DFT results

| crystal | symmetry | case | functional | remark | result | expt. |
|---|---|---|---|---|---|---|
| Ti4InSbN2 | P-6m2, No. 187 | - | DFT-HSE06 | doubtful: it includes the strain energy of another functional's geometry | ΔH_f -1.12 eV/atom | - |
| Cs2HgF4 | I4/mmm | (001) surface, 21.4 Å film | DFT-HSE06 | - | calculated minimum direct band gap 5.194 eV | - |
| SrCa2Zn8Ga | R-3m, No. 166 | - | DFT-PBEsol | - | calculated E_g 0.00 eV | - |
| Ag2PbGeS4 | Ama2, No. 40 | bromine atom occupying a sulfur lattice site (site 3 of 3), with 12.5% bromine | DFT-r2SCAN | - | calculated maximum bandgap in the neighbourhood of the Fermi energy 0.606 eV; calculated electronic gap between occupied and empty levels 0.606 eV | undoped Ag2PbGeS4 (orthorhombic, Ama2): band gap 1.68 eV |